DFT results

Sn3FeLa(100) surface (space group I4mm), film thickness 7.0 Å; r²SCAN; workfunction: 3.84 eV
BiPd2 (space group P-62m); PET-MAD-S 1.6 (machine-learned potential); cell volume per atom: 18.8 Å³ per atom
GdO2 (space group C2/m); r²SCAN; largest single-site spin moment (m_max): 6.916 μ_B
AuLa2P2O(110) surface (space group C2/m), film thickness 11.9 Å; r²SCAN; CBM depth below vacuum: 2.37 eV